Q: What does r2SCAN+rVV10 give for an atomically thin sheet of MgMn2O8 (space group P-3m1, #164) (number of layers: 1)?
A: The ionization potential is 8.72 eV.

Q: What does HSEsol give for a (001) slab of RuInO4 (space group P2/c, #13) (d_slab = 7.8 Å) (remark: not the ground state)?
A: The ionization potential is 6.70 eV.

Q: What does r²SCAN give for a (110) slab of Tl2Cu2SnSe4 (space group Fmm2, #42) (d_slab = 4.0 Å)?
A: The ionization potential is 5.22 eV.

Q: What does r²SCAN give for a (010) slab of Cs2Se (cesium selenide) (space group Fdd2, #43) (d_slab = 4.8 Å)?
A: The ionization potential is 2.70 eV.

Q: What does HSE give for a (100) slab of Tl2ZnSnSe4 (space group I-42m, #121) (d_slab = 12.0 Å)?
A: The ionization potential is 6.20 eV.

Task: estimate the LDA result for a (10-10) slab of MgHfAs2 (space group R-3m, #166) (d_slab = 5.5 Å).
Answer: ionization potential 4.30 eV

Task: estimate the HISS result for a (11-20) slab of SrHOBr (space group P63mc, #186) (d_slab = 6.2 Å).
Answer: ionization potential 7.44 eV

Task: estimate the r²SCAN result for a (100) slab of Ag2GaBS4 (space group I-4, #82) (d_slab = 8.2 Å).
Answer: ionization potential 6.00 eV